pristine Mo(110) after an uptake of 14.3 H atoms nm⁻², recoil ejection of Mo from the surface, kick along the outward normal to the Mo atom, which has 10 Mo-Mo and 3 Mo-H bonds to the surface and lies 1.08 Å below the highest atom, 0.84 nm² cell at 0 K, one trajectory after a recoil of 8.582 eV; r2SCAN molecular dynamics; perpendicular kinetic energy E_⊥ of Mo at 134.97 fs 0.91 eV; perpendicular kinetic energy E_⊥ of Mo at 176.77 fs 0.57 eV
GaN(10-10), with one NH2 on each top Ga and one H on each top N, after adsorbing 6.1 HF per nm², removal of one surface atom as GaF3(g), 0.99 nm² cell; rev-vdW-DF2//r2SCAN+rVV10 (remark: not checked against measurements; an upper bound); energy cost of removal at the easiest site found, with any ligands abstracted from the surface 4.45 eV
H–Ge(100)(2×1) with one Ge–H bond per dimer atom, C atom (in C6H14N; bonded to 3 H and C; one of 4 alike) of the adsorbed product of the step Ge-H* + SiH3(NiPr2) → Ge-NiPr2* + SiH4, coverage 0.78 per nm²; r2SCAN ΔSCF on r2SCAN+rVV10 geometries (remark: not checked against measurements; the product may have lower forms); BE(C 1s) − BE(C 1s, C bonded to 3 H and C in SiH3(NiPr2) gas) -1.23 eV; C 1s BE shift due to initial-state effects (ref. C bound to 3 H and C in SiH3(NiPr2) vapour) 0.24 eV; final-state contribution to the C 1s core-level shift relative to C bonded to 3 H and C in gas-phase SiH3(NiPr2) -1.47 eV
polar orthorhombic (Pca21) HfO2 with In on 6.25% of the cation sites and compensating vacancies on 1.56% of the O sites, (001) film at +2% biaxial strain, one quasi-random Hf30In2O63 cell, uniform polarization reversal with oxygen crossing the cation planes, through Pbcm; r2SCAN+rVV10 (remark: this method missed its lab check; real films switch at far lower fields); intrinsic coercive field from the maximum slope of the switching path, forward 19.3 MV/cm; intrinsic E_c from the steepest slope of the path (backward) 17.0 MV/cm
homogeneous gas reaction in which RuCl2(CO)3 and Zn(C2H5)2 swap ligands to yield Ru(C2H5)Cl(CO)3 and Zn(C2H5)Cl; CCSD(T)//ωB97X-D3(BJ) (remark: not checked against measurements); heat of reaction ΔH at 298 K -123.4 kJ mol⁻¹
the reaction OC(O)CC(O)O* → OC(O)CCO* + O* on Ir(100); RPBE//rev-vdW-DF2 (remark: the saddle has no imaginary mode on a rigid slab); activation energy (E_a) relative to the adsorbed reactant state 0.74 eV
reaction TaCl* → Ta* + Cl* on Si-terminated TaSi2(10-12) precovered with 5.2 Cl per nm², 1.53 nm² cell; RPBE//rev-vdW-DF2 (remark: the layer rearranges into a higher form than its reference, and a lower one may exist; the barrier may be too high, as the path starts above the reactants' lowest state; the saddle has no imaginary mode on a rigid slab; the surface itself rearranges; the barrier may be too low, as DFT didn't follow the whole path); activation energy (E_a) relative to the adsorbed reactant state 3.90 eV
fourth intermediate in the aqueous cleavage of the Si-N bond of SiF3-NHSiH3 (a cluster model of silicon nitride) by H3PO4, 6 further explicit waters, etchant at 1 mol/L, associative path; at this point: adduct; ωB97M-V/SMD//B3LYP-D4; WBI(Si–N_leaving) 0.45; IAO charge on the central Si atom 1.92 e; IAO atomic charge on the departing N atom -0.93 e
amorphous In-Zn mixed oxide with a molar In-to-Zn ratio of 5:1, O atom (bonded to 3 In at 2.04 to 2.09 Å), defect-free, quenched sample 5; HSE06 on r2SCAN geometries (remark: such values missed their lab check; a learned potential made the glass); ¹⁷O quadrupolar coupling constant C_Q 5.45 MHz
m-zirconium oxide, C_{O}-Ge_{Zr} complex, charge +4, at a 3-fold site of O, C1 symmetry, local vibrational mode: the 2nd highest of 3, mainly a stretch of O-C; RPBE at r2SCAN's lattice (remark: its lab check passed, but had no case like this); harmonic wavenumber ν̃ 1377 1/cm
N diffusion along the Σ7 (21-30)[0001] symmetric tilt grain boundary in hcp Ru; r²SCAN (remark: this method missed its lab check); nitrogen interstitial migration energy in the [0001] direction 0.61 eV; nitrogen interstitial migration energy in the [4-510] direction 1.83 eV
(La, V) co-doped monoclinic HfO2 (P21/c) with 3.12% La and 3.12% V on the cation sites, stress-free, one quasi-random Hf30LaVO64 cell; LDA (remark: not checked against measurements); shortest cell edge in the pseudocubic setting 5.057 Å; intermediate pseudocubic lattice parameter 5.152 Å; longest edge of the pseudocubic cell 5.208 Å
α-cristobalite SiO2(101) surface with 4.9 single silanol groups/nm², reaction O-InMe2* + H → O-InMe* + CH4 (ligand's removal by a hydrogen atom; following O-H* + InMe3 → O-InMe2* + CH4; the grafted In is bonded to one O and one OH of the surface), 1.63 nm² cell; HSE06-D3(BJ)//r2SCAN+rVV10; calculated thin-slab band gap with surface states for the starting surface 5.89 eV; slab HOMO energy vs. vacuum before reaction -7.14 eV; slab LUMO energy relative to vacuum before the reaction step -1.25 eV; calculated thin-slab band gap including surface states after the reaction and removal of any gaseous product 2.14 eV; E_HOMO − E_vac of the slab after the reaction step with any gaseous product removed -5.40 eV; vacuum-aligned lowest empty level of the slab after reaction and purge of any gaseous product -3.26 eV
clean β-Ga2O3(010), ordered monolayer of the thiol C6H6S (R-SH → RS* + H*, R = phenyl, H* on a surface anion), 4.37 molecules per nm², 3 per cell; rev-vdW-DF2 (remark: this kind of calculation missed its lab check; such tilts were far too large); average cant angle of the tails, measured from the surface normal 36 °
gaseous Ru(CH3CH(CH3)O)Cl3; r2SCAN-D4//ωB97X-D3(BJ); ΔE(singlet → triplet) 15.2 kJ mol⁻¹
zinc-blende InP in F-43m, P on In's site next to Sn on In's site, in its lowest form at each charge; r²SCAN (remark: the pair may not be bound); (+3/+2) charge transition level above the VBM 0.25 eV; d(E_T − E_V)/dp, +3/+2 level 7 meV/GPa; pressure coefficient of E_C − ε(+3/+2) 79 meV/GPa
an extra Li atom in amorphous Ta50C25N25, relaxed from the largest voids, mean over sites; RPBE on r2SCAN geometries (remark: the same calculation in r2SCAN missed its lab check; a learned potential made the glass; other atoms move most in some hops; the glass settled further at some sites; single hops understate the barrier to diffusion); lowest hopping barrier (single jump) 1.68 eV; E_sol at the TS of the minimum-barrier hop (vs. bulk Li) 1.24 eV
(001)-oriented anatase TiO2/ZrO2 superlattice, 5 and 1 cation planes in turn, stress-free, space group C2221, the ideal anatase cell's axes a ≤ b, single domain at 0 K and fixed strain; LDA (remark: the same calculation in r2SCAN+rVV10 missed its lab check; functionals disagree on whether it's polar); static relative permittivity ε_r (lowest principal value) 22.4; middle eigenvalue of the static dielectric tensor 106; largest eigenvalue of the static dielectric tensor 108
interstitial O atom close to the interface of a-Al2O3 with bixbyite-type In2O3(001), 2.7 Å into the amorphous Al2O3 from interface 2, bonded to 1 Al + 1 In + 1 O at charge +2, bonded to 3 Al at charge -2; r²SCAN (remark: one site in one model; shallow levels aren't counted; its depth differs with its charge); energetically favoured defect charge with the Fermi level at the VB edge of bixbyite-type In2O3 2 e; ground-state defect charge q for ε_F at the conduction-band minimum of In2O3 (bixbyite) 0.00 e
elemental silicon, Zn_{Si}-Zn_{Si} complex, net spin 2 μB at charge 0 and 1 μB at charge -1; DD-r2SCAN (remark: the spin is unsure; such values missed their lab check); vertical PL energy, conduction band electron captured by the defect at q = 0 0.81 eV; optical ionization energy (vertical) for electron detrapping from charge -1 0.90 eV; vertical PL energy, valence band hole captured by the defect at q = -1 0.25 eV; vertical photoionization energy for hole emission from charge state 0 0.34 eV
HfO2(-111) (monoclinic, clean surface), Cl atom (bonded to Ta; Cl-Ta 2.32 Å) of intact adsorbed TaCl5, coverage 0.76 per nm²; r2SCAN on r2SCAN+rVV10 geometries; ground-state Bader charge of Cl -0.53 e; final-state partial charge on Cl from Bader analysis, including the charge of the core hole 0.10 e; change in adsorbate Bader electron population from the ground state to the core-hole state (overestimates electron transfer) 0.25
rutile germanium oxide, Hg_{Ge} defect, charge +1, spin 1/2, about D2h symmetry, nucleus: O with 3 Ge at 1.86 to 1.89 Å, 4.38 Å from the atom with the most spin, mean of 2 alike; r2SCAN on HSE06 geometries (remark: in a test radical the isotropic part was over 25% off the all-electron value); a_iso(¹⁷O) -17.0 MHz; uniaxial hyperfine constant b of the oxygen-17 nucleus (A∥ = a + 2b) -7.45 MHz
gallium monoarsenide, Ga_{As}-Ga_{As} complex, charge +1, spin 1/2, about Cs symmetry, nucleus: As with 4 Ga at 2.44 to 2.47 Å, 4.18 Å from the atom with the most spin, mean of 2 alike; HSE06 (remark: the ground state is unsure; the isotropic part lacks core polarization; in a test radical the isotropic part was over 25% off the all-electron value); principal HFCC A(⁷⁵As), smallest in magnitude 3.07 MHz; intermediate-magnitude principal value of the ⁷⁵As hyperfine tensor 5.07 MHz; ⁷⁵As principal hyperfine coupling constant of largest magnitude 60.7 MHz
β-ZrF4(100) with one added ZrF4 unit, ligand transfer F* + AlCl3 → Cl* + AlFCl2, which hands Cl to the added Zr atom (originally bonded to 6 F), 1.54 nm² cell; rev-vdW-DF2//r2SCAN+rVV10 (remark: not checked against measurements); adsorption energy E_ads prior to reaction, with negative values for exothermic adsorption -1.52 eV; reaction energy from the separated reactants to the separated products 0.03 eV; ΔE from separated reactants to adsorbed products, prior to desorption -0.91 eV; desorption energy of the gaseous reaction product 0.94 eV